Simulation summary

Crystal	Symmetry	Method	Volume [Å3/atom]
CdAl$_{4}$Sb$_{4}$S	R3m	r2SCAN+rVV10	28